{"compound": "GaN", "system": "Fe_Ga-Cd_Ga complex, charge -1, spin 5/2, about Cs symmetry, nucleus: Ga with 4 N at 1.94 to 1.95 Å, 3.17 Å from the atom with the most spin, mean of 2 alike, the lower in isotropic coupling's size of 2 such", "method": "DD-PBE0 on HSE06 geometries", "nuclear quadrupole coupling constant (NQCC) of gallium-69 [MHz]": 2.51, "Voronoi spin population of the atom [electrons]": 0.008}